Computed values

r²SCAN run on ordered Mg₀.₅Zn₀.₅O in No. 115 finished: frequency of the lowest Γ-point optical mode (negative values denote imaginary frequencies) = 187.9 1/cm, mean electronic dielectric constant ε∞ = 3.443
GGA-PBE run on Ga3SbN4 in P-43m finished: frequency of the lowest Γ-point optical mode (negative values denote imaginary frequencies) = 103.4 1/cm
PET-MAD-S 1.6 (machine-learned potential) run on NbSiC2 in R3m finished: frequency of the lowest Γ-point optical mode (negative values denote imaginary frequencies) = 173.3 1/cm
GGA-PBE run on orthorhombic KNbO₃, -1% [100] uniaxial strain finished: frequency of the lowest Γ-point optical mode (negative values denote imaginary frequencies) = 149.6 1/cm, mean electronic dielectric constant ε∞ = 5.019 [observed: unstrained KNbO3 (Amm2): electronic permittivity = 4.69]
MACE-MPA-0 (machine-learned potential) run on ordered Sn₀.₅Si₀.₅O₂ in No. 46 finished: frequency of the lowest Γ-point optical mode (negative values denote imaginary frequencies) = -124.2 1/cm
GGA-PBEsol run on ordered In₀.₅Ga₀.₅N in No. 156, external pressure of 3 GPa finished: frequency of the lowest Γ-point optical mode (negative values denote imaginary frequencies) = 104.0 1/cm
PET-OMat-S (machine-learned potential) run on ZrN in No. 194, ε_biax = +1.5% in the (101̄0) plane finished: frequency of the lowest Γ-point optical mode (negative values denote imaginary frequencies) = 152.3 1/cm
PBE+D3(BJ) run on GeSSe, 2D form, biaxially strained in plane by -2% finished: frequency of the lowest Γ-point optical mode (negative values denote imaginary frequencies) = 84.60 1/cm
SevenNet-0 (machine-learned potential) run on TeGeO₄ in No. 65 finished: frequency of the lowest Γ-point optical mode (negative values denote imaginary frequencies) = -206.2 1/cm
Stillinger-Weber (force field) run on Cd₂Hg₃S₃Se₂ in No. 160 finished: frequency of the lowest Γ-point optical mode (negative values denote imaginary frequencies) = 32.79 1/cm
GGA-PBEsol run on GeS₂, 2D form, biaxially strained in plane by -0.8% finished: frequency of the lowest Γ-point optical mode (negative values denote imaginary frequencies) = 119.1 1/cm
GGA-PBE run on TiCoPtRu in No. 47 finished: frequency of the lowest Γ-point optical mode (negative values denote imaginary frequencies) = 129.0 1/cm
GGA-PBE run on fluorite-type CuAl2 in Fm-3m finished: frequency of the lowest Γ-point optical mode (negative values denote imaginary frequencies) = 255.8 1/cm
SevenNet-l3i5+D3(BJ) (machine-learned potential) run on HfGeO₄ in No. 13 finished: frequency of the lowest Γ-point optical mode (negative values denote imaginary frequencies) = 96.68 1/cm
GGA-PBE run on ordered Mo₀.₅W₀.₅O₃ in No. 99 finished: frequency of the lowest Γ-point optical mode (negative values denote imaginary frequencies) = -282.1 1/cm
PET-MAD-S 1.6 (machine-learned potential) run on K4SnS4 in P-43m finished: frequency of the lowest Γ-point optical mode (negative values denote imaginary frequencies) = 65.57 1/cm
r2SCAN+D3(BJ)-ATM run on Al₅InN₆ in No. 157 finished: frequency of the lowest Γ-point optical mode (negative values denote imaginary frequencies) = 177.4 1/cm
GFN1-xTB (tight binding) run on Ga4P2AsSb in R3m finished: frequency of the lowest Γ-point optical mode (negative values denote imaginary frequencies) = 27.12 1/cm
SevenNet-l3i5 (machine-learned potential) run on TaNb2C3 in Amm2 finished: frequency of the lowest Γ-point optical mode (negative values denote imaginary frequencies) = 83.79 1/cm
PET-MAD-S 1.6+D3(BJ) (machine-learned potential) run on Mg4SiGe in P4/mmm, +3% uniaxial strain along [100] finished: frequency of the lowest Γ-point optical mode (negative values denote imaginary frequencies) = 143.3 1/cm
GFN1-xTB (tight binding) run on NiSi2 in Fm-3m, -4.5% uniaxial strain along [001], other dimensions held finished: frequency of the lowest Γ-point optical mode (negative values denote imaginary frequencies) = 192.2 1/cm
PET-OMat-S (machine-learned potential) run on rutile GeO₂ in No. 136, [110]–[001] shear strain: +3.38% finished: frequency of the lowest Γ-point optical mode (negative values denote imaginary frequencies) = 103.9 1/cm
GGA-PBE run on Ga4PAs3 in Pmm2 finished: frequency of the lowest Γ-point optical mode (negative values denote imaginary frequencies) = 72.39 1/cm
GGA-PBEsol run on ordered W₀.₅Mo₀.₅N in No. 156, +0.75% [0001] uniaxial strain finished: frequency of the lowest Γ-point optical mode (negative values denote imaginary frequencies) = 93.65 1/cm
PET-OMat-S (machine-learned potential) run on Ru₃HgC in No. 221 finished: frequency of the lowest Γ-point optical mode (negative values denote imaginary frequencies) = 69.29 1/cm
Stillinger-Weber (force field) run on CdZnSSe in No. 156, ε_biax = +2% in the (0001) plane finished: frequency of the lowest Γ-point optical mode (negative values denote imaginary frequencies) = 92.84 1/cm
GGA-PBEsol run on TiSiO₄ in No. 216, fixed HfSiO₄ cell finished: frequency of the lowest Γ-point optical mode (negative values denote imaginary frequencies) = 182.9 1/cm, mean electronic dielectric constant ε∞ = 2.690, orientationally averaged refractive index in the long-wavelength limit = 1.640, ne − no = 0.000
MACE-MPA-0 (machine-learned potential) run on MgZnGeO4 in I212121 finished: frequency of the lowest Γ-point optical mode (negative values denote imaginary frequencies) = 85.46 1/cm
GGA-PBEsol run on zinc-blende InN, +2% [111] uniaxial strain finished: frequency of the lowest Γ-point optical mode (negative values denote imaginary frequencies) = 440.9 1/cm
PET-OMat-S (machine-learned potential) run on AgAu₂ in No. 71, ε_biax = -4.5% in the (001) plane, all other strains zero finished: frequency of the lowest Γ-point optical mode (negative values denote imaginary frequencies) = 81.72 1/cm
GFN1-xTB (tight binding) run on wurtzite GaN in No. 186 finished: frequency of the lowest Γ-point optical mode (negative values denote imaginary frequencies) = 97.20 1/cm
PET-MAD-S 1.6 (machine-learned potential) run on ordered GaAs₀.₅Sb₀.₅ in No. 160, fixed In₂AsSb cell finished: frequency of the lowest Γ-point optical mode (negative values denote imaginary frequencies) = 62.43 1/cm